DFT results

Calculations on Cd4Hg3ZnS8 (Pm) with hybrid DFT (HSE06) yield a theoretical largest gap near E_F of 1.417 eV and a theoretical ε(lowest unoccupied) − ε(highest occupied) of 1.417 eV. With DFT (r2SCAN), we obtain for rhombohedral InSbTe2 (R3m, no. 160) a frequency of the lowest Γ-point optical mode (negative values denote imaginary frequencies) of 53.73 cm-1.